Crystal, Symmetry, System, Method, Remark, Result
interstitial H in a stack of amorphous HfO2 and amorphous SiO2 between TiN(001) electrodes with 1.7 more O per nm², -, "3.2 Å inside the electrode from interface 1 (with the amorphous HfO2), 8.6×10¹³ per cm²", LAK, one site in one model, Bader charge of the H atom -0.42 e
Si2CN4, Aea2, "hydrogen substituting for nitrogen (H_N), Wyckoff 8b site, 1-fold coordinated by C, mean neighbour distance 1.21 Å", r2SCAN, -, Bader charge of the H atom (defect charge +2) 0.38 e; Bader charge of the H atom (defect charge 0) -0.70 e; Bader charge of the H atom (defect charge -2) 0.03 e
H interstitial in a metal–insulator–metal stack of amorphous Al2O3 with Mo(110) electrodes, -, "within the electrode, d = 2.7 Å from interface 1, 8.9×10¹³ cm^-2", HSE06, one site in one model, Bader charge of the H atom -0.55 e
rutile SnO2, P42/mnm, interstitial hydrogen (H_i), r2SCAN, -, Bader charge of the H atom (defect charge +1) 0.62 e